DFT results

rev-vdW-DF2 run on Ru(0001) + 1/4 ML O (hcp hollows, 2×2), band of the skeletal bend at N bonded to two C and Ti (mixed with the skeletal bend at Ti bonded to three N, two O and three Ru; 2 modes per cell) at the reacting site after the step Ti(NMe2)4 → Ti(NMe2)3* + NMe2*, 1.0 nm² cell (remark: such values missed their lab check in r2SCAN+rVV10; the product may have lower forms) finished: harmonic wavenumber (intensity-weighted mean) = 346 cm-1